Computed values

1. Cu2SiSSe2 [Cmc2_1, No. 36], (100) surface, slab thickness = 11.4 Å: HSE06 average nearest-neighbor distance 2.240 Å, z_max − z_min of the slab's atomic positions 9.617 Å, shortest interatomic distance 2.197 Å